First-principles data

Calculations on Pr3Th5As8 (space group No. 166) with r2SCAN (remark: 4f levels left out) yield a calculated bandgap energy of 0.00 eV. With r2SCAN+rVV10, we obtain for NaAg7Cd4Si4Te8Se8 (space group P1) a G of 13 GPa and a Young's modulus of 35 GPa.